Simulation summary

Within transition-state theory on r²SCAN+rVV10, the reaction MoOCl4 → MoOCl3* + Cl* on W(110) surface covered by half a monolayer of oxygen on triply coordinated sites in a (2×1) pattern (1.13 nm² supercell, gas pressure 10 Pa) (remark: this method missed its lab check on sticking probabilities; a structure isn't fully relaxed; includes a rearrangement of the surface; with estimated vibrations) is found to have a log10 of the net rate per site in s⁻¹ at 150 °C, ignoring competing reactions of 4.2, a log10 of the net rate per site in s⁻¹ at 250 °C, ignoring competing reactions of 4.2, a log10 of the net rate per site in s⁻¹ at 350 °C, ignoring competing reactions of 4.1 and a log10 of the net rate per site in s⁻¹ at 450 °C, ignoring competing reactions of 4.1.
Within RPBE//r²SCAN+rVV10, the reaction O-H* + Ru(PhEt)(Et-chd) → O-Ru(PhEt)(Et-chd·H)* (Ru(PhEt)(Et-chd) = (1-ethyl-1,4-cyclohexadiene)(ethylbenzene)ruthenium) on TiN(111) ending in a complete oxygen layer at the would-be nitrogen sites, with every third O atom bonded to H (0.93 nm² supercell) (remark: r2SCAN+rVV10 missed its lab check on barriers; a higher saddle may lie on the way) is found to have a transition-state energy referenced to the reactants at infinite separation of 2.29 eV.